Simulation summary

| Compound | Case | Method | Remark | Result |
|---|---|---|---|---|
| amorphous SiO2 slab carrying 4.1 F atoms per nm² of surface | etch step (*O)2SiF2 + COF2(g) → (*O)SiF3 + *OCOF (COF2 breaking the Si-O back bond; once the site has reacted with 1 HF), fourfold-coordinated Si, initially 1.56/1.57 Å from its F neighbors and 1.60/1.60 Å from its O neighbors, 1.60 Å bond dissociates, 1.45 nm² simulation cell | HSE06-D3(BJ)//r²SCAN+rVV10 with a CCSD(T) cluster correction | not checked against measurements; one patch of a glass that a learned potential made; one site of one small amorphous model; the surface is metastable, as it has a lower form | adsorption energy before reaction (negative if bound) -0.36 eV; reaction energy (from the separated reactants to the product) -0.55 eV |
| hydroxylated α-Al2O3(0001), with 15.3 bridging OH per nm² | reaction O-H* + Zr(MeCp)2Me(OMe) → O-Zr(MeCp)2(OMe)* + CH4 (first ligand exchange), 1.37 nm² cell | r²SCAN+rVV10 | not checked against measurements | adsorption energy before reaction (negative if bound) -1.01 eV; reaction energy (from the separated reactants to the separated products) -1.81 eV; reaction energy (from the separated reactants to the adsorbed products, before desorption) -2.05 eV; desorption energy of the gaseous product 0.24 eV |
| Ge(001)-(2×1) with all other surface sites capped by Cl | reaction Si3H8(g) → SiH(SiH3)2* + H* (dissociative adsorption) at the two atoms of one dimer (bare Ge and bare Ge), 2.56 nm² simulation cell | HSE06-D3(BJ)//r²SCAN+rVV10 | not checked against measurements | adsorption energy before reaction (negative if bound) -1.08 eV; reaction energy (from the separated reactants to the product) -2.06 eV |
| β-Si3N4(0001) with 6.0 NH2 and 6.0 NH per nm² | reaction N-Ta(NtBu)(NEt2)2* + N2H4 → N-Ta(NtBu)(NEt2)(NHNH2)* + HNEt2 (co-reactant's ligand exchange; following N-H* + Ta(NtBu)(NEt2)3 → N-Ta(NtBu)(NEt2)2* + HNEt2; the grafted Ta is bonded to one NH of the surface), 1.50 nm² cell | RPBE//r²SCAN+rVV10 | not checked against measurements | adsorption energy before reaction (negative if bound) 0.30 eV; reaction energy (from the separated reactants to the separated products) -0.79 eV; reaction energy (from the separated reactants to the adsorbed products, before desorption) 0.95 eV |